Compound, Case, Theory, Remark, Number of free carriers per dopant in the host's bands
2H-WS2 (P63/mmc) with Tc on 4.17% of the W sites (7.7×10²⁰ cm⁻³), "bulk layered crystal, periodic array of neutral dopants, at the undoped r2SCAN+rVV10 lattice, site symmetry mm2, no spin-orbit coupling", LAK on r²SCAN+rVV10 geometries, "not checked against measurements; another form is close in energy, and other methods may prefer it; one dopant per cell can't show mixed charge states", 0.00
"2H-WS2:Te (P63/mmc, [Te] = 3.7×10²⁰ cm⁻³, 1% of S sites)", "ordered uncharged dopants in a bulk layered crystal, r2SCAN+rVV10-optimized lattice of the undoped material, spin-orbit effects ignored", LAK on r²SCAN+rVV10 geometries, not checked against measurements, 0.00
"S-doped SnO2 (P42/mnm, 1.04% of O sites substituted, 5.7×10²⁰ cm⁻³)", "neutral dopant array, unrelaxed cell (undoped r2SCAN lattice), site symmetry m, SOC off", r2SCAN meta-GGA, "not checked against measurements; another form is close in energy, and other methods may prefer it", 0.00